With PBEsol, we obtain for vacancy-ordered double perovskite Cs₂HfCl₆ a softest optical mode frequency at q = 0 (negative if unstable) of 46.76 cm-1.
Calculations on MgNi₃S₄ (space group P4̄3m) with r²SCAN yield a softest optical mode frequency at q = 0 (negative if unstable) of 100.6 cm-1.
Calculations on Cu₂GeTe₃ (space group Imm2) with PET-OMat-S (machine-learned potential) yield a softest optical mode frequency at q = 0 (negative if unstable) of 44.72 cm-1.
With HSE06, we obtain for Bi₂Ti₄O₁₁ (space group C2/m) a softest optical mode frequency at q = 0 (negative if unstable) of -62.39 cm-1.